gaseous IrCl3(OH), name: trichloro(hydroxo)iridium by G0W0@ωB97X-D3(BJ)//ωB97X-D3(BJ) (remark: not checked against measurements) => binding energy of occupied level 25 counted down from the HOMO, degenerate levels counted once 17.9 eV, binding energy of occupied level 26 counted down from the HOMO, degenerate levels counted once 18.4 eV, binding energy of occupied level 27 counted down from the HOMO, degenerate levels counted once 25.2 eV, binding energy of occupied level 28 counted down from the HOMO, degenerate levels counted once 25.8 eV, binding energy of occupied level 29 counted down from the HOMO, degenerate levels counted once 31.1 eV, binding energy of occupied level 30 counted down from the HOMO, degenerate levels counted once 31.8 eV
amorphous In-Zn oxide (In:Zn = 5:1), Zn atom (bonded to 4 O; 2.25 Å from the defect) at interstitial H (charge -1; as H on metal; nearest metals In at 1.8 Å, In at 1.9 Å, Zn at 2.2 Å, Zn at 3.5 Å and In at 3.5 Å) by DFT (r2SCAN) (remark: such values missed their lab check; a learned potential made the glass; usually not the lowest form at this charge) => C_Q(⁶⁷Zn) 21.3 MHz, electric-field-gradient (EFG) asymmetry η 0.39
single W adatom on the Ru_0.75Ga_0.25 top layer of Ru(0001) by r²SCAN+rVV10 (remark: this method missed its lab check on metal adatoms; the slab's magnetism may be an artefact; the added element's arrangement is assumed) => ΔE_ads from the free atom (negative = exothermic) -6.428 eV
Ir₁ on the siloxane-bridged α-quartz SiO2(0001) surface by rev-vdW-DF2 (remark: the same calculation in r2SCAN+rVV10 missed its lab check on barriers) => adatom migration barrier for hopping in the most favorable direction 1.114 eV
hydroxylated (010) surface of β-Ga2O3 with terminal and bridging OH densities of 5.8 and 5.8 nm⁻², respectively, reaction O-H* + O-ZnEt* → (O)2Zn* + C2H6 (later ligand exchange; following O-H* + ZnEt2 → O-ZnEt* + C2H6; the grafted Zn is bonded to one O and two OH of the surface), periodic surface cell, 1.37 nm² by transition-state theory on ωB97M-V//r²SCAN+rVV10 (remark: r2SCAN+rVV10 missed its lab check on barriers; a higher saddle may lie on the way) => decadic logarithm of the kinetic constant for passing over the barrier, k in s⁻¹, at 100 °C -5.3, decadic logarithm of the kinetic constant for passing over the barrier, k in s⁻¹, at 200 °C -1.6, decadic logarithm of the kinetic constant for passing over the barrier, k in s⁻¹, at 300 °C 0.8, decadic logarithm of the kinetic constant for passing over the barrier, k in s⁻¹, at 400 °C 2.5
the aqueous cleavage of the Zr-O bond of Zr(OH)F2-OZr(OH)3 (a cluster model of ZrO2) by H2O2 (keeping its O-O bond), 3 further explicit waters, etchant at 1 mol/L, a path on which the metal first binds the new group by LC-ωPBE-D3(BJ)/SMD//B3LYP-D4 (remark: this method missed its lab check; includes the metal's uptake of water; the metal may hold too few waters; forms with a further bridge, which can be much lower, were left out) => ΔG(isolated reactants → Zr–O cleavage TS4) at 25 °C -53.6 kJ mol⁻¹, ΔG of the product complex vs. separated reactants (25 °C) -84.0 kJ mol⁻¹
4H-carborundum, nearest-neighbor C_Si–Sc_Si pair, lowest-energy structure taken separately for each charge by DD-r²SCAN (remark: not checked against measurements) => algebraically smallest eigenvalue of Pij, the elastic dipole tensor, in the 0 charge state (positive if the crystal expands) -2.5 eV, middle principal value of the elastic dipole tensor Pij at q = 0 (positive = expands the crystal) 2.5 eV, P1 in the 0 charge state (elastic dipole principal values ordered P1 ≥ P2 ≥ P3, positive for dilatation of the crystal) 19.7 eV
gaseous Mn(CF3)(CO)4, name: tetracarbonyl(trifluoromethyl)manganese by binary-encounter-Bethe (BEB) theory on Hartree-Fock orbitals with an ωB97M-V threshold (remark: not checked against measurements) => maximum total electron ionization cross section σ_max 16.9 Å², electron energy at which the ionization cross section peaks 112 eV
single In adatom on clean Ge(100)-p(2×2) with buckled dimers by transition-state theory on r²SCAN+rVV10 (remark: this method missed its lab check on barriers; may depend on the cell and k-mesh) => rate constant k_hop(25 °C) per path, second easiest direction 2e+08 s⁻¹, rate constant k_hop(100 °C) per path, second easiest direction 1.3e+09 s⁻¹, rate constant k_hop(250 °C) per path, second easiest direction 1.1e+10 s⁻¹, rate constant k_hop(400 °C) per path, second easiest direction 3.8e+10 s⁻¹
bare (111)-oriented rhodium surface, ordered monolayer of the carboxylic acid C12H24O2 (R-COOH → RCOO* + ½ H2, R = undecyl), surface density 5.36 molecules per nm², 1 in each cell by rev-vdW-DF2 => total number of gauche linkages in the tails 0 per cell, average number of molecule–surface bonds 2 per molecule, mean d(O_mol–Rh_surf) 2.08 Å
amorphous In-Ga-Zn oxide (In:Ga:Zn = 1:4:1), hydroxyl's O at interstitial H (charge -1; with two electrons trapped on metals) by r²SCAN ΔSCF (remark: a learned potential made the glass; without the cell's charged background, about 0.2 eV higher per unit of positive charge; some sites may ionize in a larger cell; some sites aren't minima in HSE06; most sites include a lasting rearrangement of the glass; most sites are probably less stable than at charge +1) => average O 1s chemical shift from the mean oxygen binding energy in the defect-free film (34 sites) 0.99 eV, O 1s core-level binding energy shift relative to the O average in the defect-free film (minimum over 34 sites) -0.26 eV, O 1s chemical shift with respect to the average O 1s binding energy in the defect-free film, highest of 34 sites 1.87 eV, mean O 1s core-level binding-energy shift over the 7 sites bonded to 2 Ga (relative to the O mean in the defect-free film) 1.23 eV, O 1s core-level binding energy shift relative to the O average in the defect-free film, averaged over the 7 sites bonded to 1 In and 1 Ga 0.87 eV, O 1s core-level binding energy shift relative to the O average in the defect-free film, averaged over the 4 sites bonded to 1 In and 2 Ga 1.14 eV
3R-molybdenum(IV) sulfide, Au_Mo by r²SCAN+rVV10 with HSE06 band edges => maximum stable charge state 1 e